thenardite-type Cd₂SiO₄ by TASK -> theoretical bandgap 3.22 eV
ZnCdOS [Cc] by PBEsol+D3(BJ) (remark: doubtful: it includes the strain energy of another functional's geometry) -> mixing enthalpy with respect to I4̄2d Cd₂OS and I4̄2d Zn₂OS -4.326 meV/atom
Ca₂Cu₂BiAs [P6̄m2] by r2SCAN+D3(BJ) -> average DOS within approximately ±0.2 eV of the Fermi level 0.117 states/eV per atom
Li4H2O2BrCl [Pm] by DFT-PBEsol -> static k value 13.0